Computed values

At the HSE06 on r²SCAN geometries level, an In atom (bonded to 6 O; 3.09 Å from the defect) at interstitial H (charge -1; as a hydroxyl; nearest metals In at 2.3 Å, In at 2.7 Å, In at 2.7 Å, In at 2.8 Å and In at 3.1 Å) in In2O3 (amorphous) (remark: such values missed their lab check, which had only other elements; a learned potential made the glass; it may ionize in a larger cell; metals trap two of the electrons, and in HSE06 such forms are almost never as stable as charge +1; includes a lasting rearrangement of the glass) shows a C_Q (e²qQ/h) of ¹¹⁵In of -339 MHz.

According to r2SCAN, an In atom (bonded to 5 O; 3.07 Å from the defect) at interstitial H (charge +1; as a hydroxyl; nearest metals Zn at 2.5 Å, Zn at 2.6 Å, Zn at 2.6 Å, In at 2.6 Å and In at 2.8 Å) in amorphous In-Zn oxide (In:Zn = 1:1) (remark: such values missed their lab check, which had only other elements; a learned potential made the glass) has a C_Q (e²qQ/h) of ¹¹⁵In of 215 MHz and a ηQ of 0.35.

According to r2SCAN, an In atom (bonded to 6 O; 3.45 Å from the defect) at interstitial H (charge -1; as a hydroxyl; nearest metals Ga at 2.5 Å, In at 2.7 Å, Ga at 2.7 Å, In at 2.9 Å and Ga at 3.1 Å) in amorphous multicomponent oxide with In, Ga and Zn cations in a mole ratio of 3:1:1 (remark: such values missed their lab check, which had only other elements; a learned potential made the glass; it may ionize in a larger cell; metals trap two of the electrons, and in HSE06 such forms are almost never as stable as charge +1; includes a lasting rearrangement of the glass; the sign means little, as η is near 1) has a C_Q (e²qQ/h) of ¹¹⁵In of 226 MHz and a ηQ of 0.93.

According to r2SCAN, an In atom (bonded to 5 O; 3.64 Å from the defect) at interstitial H (charge -1; as a hydroxyl; nearest metals Ga at 2.4 Å, In at 2.5 Å, In at 2.6 Å, In at 2.6 Å and In at 2.9 Å) in amorphous In-Ga-O with In:Ga = 2:1 (remark: such values missed their lab check, which had only other elements; a learned potential made the glass; it may ionize in a larger cell; metals trap two of the electrons, and in HSE06 such forms are almost never as stable as charge +1) has a C_Q (e²qQ/h) of ¹¹⁵In of 227 MHz and a ηQ of 0.58.

At the HSE06 on r²SCAN geometries level, an In atom (bonded to 5 O; 3.15 Å from the defect) at an O vacancy (charge +2; the missing O was bonded to 4 In; nearest metals In at 2.0 Å, In at 2.3 Å, In at 2.5 Å, In at 2.6 Å and In at 3.1 Å) in amorphous multicomponent oxide with In, Ga and Zn cations in a mole ratio of 4:1:1 (remark: such values missed their lab check, which had only other elements; a learned potential made the glass; includes a lasting rearrangement of the glass) shows a C_Q (e²qQ/h) of ¹¹⁵In of 367 MHz.

At the HSE06 on r²SCAN geometries level, an In atom (bonded to 5 O at 2.06 to 2.23 Å) in amorphous In-Ga-Zn oxide (In:Ga:Zn = 3:2:1) (defect-free, quenched sample 7) (remark: such values missed their lab check, which had only other elements; a learned potential made the glass) shows a C_Q (e²qQ/h) of ¹¹⁵In of -121 MHz.

According to HSE06 on r²SCAN geometries, an In atom (bonded to 5 O; to 6 O without the defect; 2.51 Å from the defect) at an O vacancy holding one H (charge +1; as H on metal; the missing O was bonded to 3 In and 2 Zn; nearest metals Zn at 1.9 Å, In at 2.1 Å, In at 2.5 Å, In at 2.7 Å and Zn at 2.7 Å) in amorphous In-Zn-O with In:Zn = 1:2 (remark: such values missed their lab check, which had only other elements; a learned potential made the glass) has a C_Q (e²qQ/h) of ¹¹⁵In of -227 MHz.

At the HSE06 on r²SCAN geometries level, an In atom (with a share of the trapped electrons; neighbours O at 2.10, 2.12 and 2.21 Å; nearest metal In at 2.85 Å; 2.49 Å from the defect) at interstitial H (charge -1; as a hydroxyl; nearest metals Zn at 2.4 Å, In at 2.5 Å, Zn at 2.6 Å, In at 2.8 Å and In at 3.1 Å) in amorphous In-Zn-O with In:Zn = 2:1 (remark: such values missed their lab check, which had only other elements; a learned potential made the glass; metals trap two of the electrons, and in HSE06 such forms are almost never as stable as charge +1; includes a lasting rearrangement of the glass) shows a C_Q (e²qQ/h) of ¹¹⁵In of -322 MHz and a ηQ of 0.15.

At the HSE06 on r²SCAN geometries level, an In atom (bonded to 5 O at 2.08 to 2.31 Å) in amorphous multicomponent oxide with In, Ga and Zn cations in a mole ratio of 2:3:1 (quenched, defect-free, sample ID 8) (remark: such values missed their lab check, which had only other elements; a learned potential made the glass) shows a C_Q (e²qQ/h) of ¹¹⁵In of -194 MHz.

At the r2SCAN level, an In atom (bonded to 6 O; 3.67 Å from the defect) at interstitial H (charge +1; as a hydroxyl; nearest metals Zn at 2.4 Å, In at 2.6 Å, Zn at 2.7 Å, In at 2.7 Å and In at 2.8 Å) in amorphous In-Zn-O with In:Zn = 5:1 (remark: such values missed their lab check, which had only other elements; a learned potential made the glass; the sign means little, as η is near 1) shows a C_Q (e²qQ/h) of ¹¹⁵In of 120 MHz and a ηQ of 0.91.

According to r2SCAN, an In atom (bonded to 6 O at 2.13 to 2.21 Å) in amorphous multicomponent oxide with In, Ga and Zn cations in a mole ratio of 5:1:6 (quenched, defect-free, sample ID 6) (remark: such values missed their lab check, which had only other elements; a learned potential made the glass) has a C_Q (e²qQ/h) of ¹¹⁵In of 119 MHz and a ηQ of 0.47.

According to LAK on r²SCAN geometries, an In atom (bonded to 5 O; 2.67 Å from the defect) at interstitial H (charge +1; as a hydroxyl; nearest metals Zn at 2.3 Å, Zn at 2.6 Å, In at 2.7 Å, Ga at 2.7 Å and Zn at 2.7 Å) in a-InGaZnO4 (cooling rate 270 K/ps) (remark: such values missed their lab check, which had only other elements; a learned potential made the glass) has a C_Q (e²qQ/h) of ¹¹⁵In of 344 MHz.

At the HSE06 on r²SCAN geometries level, an In atom (bonded to 6 O; 3.21 Å from the defect) at interstitial H (charge -1; as H on metal; nearest metals Zn at 1.7 Å, In at 1.8 Å, Zn at 2.7 Å, Zn at 2.8 Å and Zn at 3.0 Å) in amorphous multicomponent oxide with In, Ga and Zn cations in a mole ratio of 2:1:3 (remark: such values missed their lab check, which had only other elements; a learned potential made the glass; usually not the lowest form at this charge; includes a lasting rearrangement of the glass) shows a C_Q (e²qQ/h) of ¹¹⁵In of 94 MHz.

At the HSE06 on r²SCAN geometries level, an In atom (bonded to 5 O; 3.56 Å from the defect) at an O vacancy holding one H (charge +1; as H on metal; the missing O was bonded to 4 In; nearest metals In at 2.2 Å, In at 2.3 Å, In at 2.3 Å, In at 2.4 Å and In at 3.6 Å) in amorphous In-Ga-O with In:Ga = 3:1 (remark: such values missed their lab check, which had only other elements; a learned potential made the glass) shows a C_Q (e²qQ/h) of ¹¹⁵In of -418 MHz.